When glassy As–Se (21 at.% As and 79 at.% Se) is calculated with r2SCAN+rVV10 (remark: a learned potential made the glass), the ion-clamped dielectric constant is 7.70 and the relative permittivity ε_r (static) is 9.73.

When glassy SiZrMgON (25.6 at.% Si, 7.4 at.% Zr, 5.8 at.% Mg, 39.8 at.% O and 21.4 at.% N) is calculated with r2SCAN+rVV10 (remark: a learned potential made the glass), the ion-clamped dielectric constant is 3.50 and the relative permittivity ε_r (static) is 9.81.

When glassy SiAlON (24.7 at.% Si, 17.2 at.% Al, 23.8 at.% O and 34.3 at.% N) is calculated with r2SCAN+rVV10 (remark: a learned potential made the glass), the ion-clamped dielectric constant is 3.51 and the relative permittivity ε_r (static) is 8.71.

We ran r2SCAN+rVV10 on amorphous Ge21Se79 (remark: a learned potential made the glass) and found that its ion-clamped dielectric constant is 6.22 and its relative permittivity ε_r (static) is 7.70.